Calculated properties

Lu2N in I41/amd
functional: PET-OMat-S (machine-learned potential)
remark: without LO-TO splitting
highest Γ-point phonon frequency: 340 cm⁻¹

Ag2Ga2S3Te in C2
functional: r2SCAN meta-GGA
V/N: 24 Å³ per atom

CsRbS in R-3m
functional: DFT (PBEsol)
remark: without LO-TO splitting
highest Γ-point phonon frequency: 171 cm⁻¹

PtIrAl2 in I-4m2
functional: vdW-DF
formation energy from the elements: -0.8 eV per atom